Computed values

DFT-r2SCAN gives the (11-2) surface of Fe6Ga5 (space group C2/m) a specific surface energy of 1.68 J m⁻².
DFT-r2SCAN predicts that the (110) face of antiperovskite MgCo3C has a specific surface energy of 2.32 J m⁻².
DFT-r2SCAN predicts that the (100) face of monoclinic Sc5Cu2 (space group No. 15) has a specific surface energy of 1.45 J m⁻².
DFT-PBEsol gives the (151) surface of ScGe2 (space group Cmcm) a specific surface energy of 1.26 J m⁻².
DFT-r2SCAN gives the (102) face of tetragonal CuCd2InS4 (space group No. 121) a specific surface energy of 0.51 J m⁻².
DFT-r2SCAN gives the (10-11) face of trigonal Ni15CuSi24 (space group No. 156) (NM calculation) a specific surface energy of 1.75 J m⁻².
r2SCAN+rVV10 predicts that the (21-31) surface of RuB (space group P-6m2) has a specific surface energy of 3.45 J m⁻².
DFT-r2SCAN gives the (101) face of tetragonal TiMnIr2 (space group No. 123) a specific surface energy of 2.62 J m⁻².
r2SCAN+rVV10 gives the (100) face of tetragonal MgCd4Te5 (space group No. 119) a specific surface energy of 0.39 J m⁻².
DFT-r2SCAN gives the (110) surface of GaTi8N4 (space group I4/m) a specific surface energy of 2.14 J m⁻².
DFT-r2SCAN gives the (112) face of tetragonal LiPd2Tl (space group No. 139) a specific surface energy of 0.95 J m⁻².
r2SCAN+rVV10 gives the (20-25) face of rhombohedral LiSnBr3 (space group No. 161) a specific surface energy of 0.25 J m⁻².
DFT-r2SCAN predicts that the (112) face of tetragonal La4SbTe7 (space group No. 115) has a specific surface energy of 0.44 J m⁻².
DFT-r2SCAN gives the (110) surface of Sr3WN4 (space group Pmn21) a specific surface energy of 0.70 J m⁻².
DFT-PBEsol predicts that the (110) face of tetragonal Zr5RuSb2 (space group No. 140) has a specific surface energy of 1.29 J m⁻².
r2SCAN+rVV10 predicts that the (012) surface of α-P4S3 (space group Pnma) has a specific surface energy of 0.16 J m⁻².